Simulation summary

At the HSE06 level, a gallium dangling bond bonded to three N with Mg substituted for the gallium atom, near the interface of SiO2 on the polar faces of GaN (0.6 Å into the GaN from interface 1, the Ga face, (0001), of GaN against SiO2) (remark: one site in one model; a hybrid's energy for a metal is a doubtful reference; not checked against measurements) shows a passivation reaction energy (negative if exothermic) exchanging atoms with hcp Mg and α-Ga (Fermi level at mid-gap of GaN) of -0.57 eV.